Calculated properties

- Al5AgCoRu3 in Cm: DFT (r2SCAN) density of states within about 0.4 eV of the Fermi level 0.360 states/eV per atom, spin polarisation near the Fermi level -20.06 %, largest spin moment on one atom 2.061 μB